First-principles data

Q: What does r2SCAN give for an In atom (neighbours O at 2.01, 2.02, 2.13, 2.30 and 2.46 Å; nearest metal Zn at 3.18 Å; 3.83 Å from the defect) at interstitial H (charge +1; as a hydroxyl; nearest metals Ga at 2.3 Å, Ga at 2.7 Å, In at 2.8 Å, Zn at 2.9 Å and In at 3.0 Å) in a-InGaZnO4 (cooling rate 3 K/ps) (remark: not checked against measurements; a learned potential made the glass; includes a lasting rearrangement of the glass; without the cell's charged background, about 0.2 eV higher per unit of positive charge; with the core hole its sign may differ)?
A: The In 1s BE shift (initial state only) vs. mean In BE of the defect-free film is 0.05 eV and the initial-state In 1s core-level shift (CLS) from the same atom's binding energy in the pristine structure is 0.56 eV.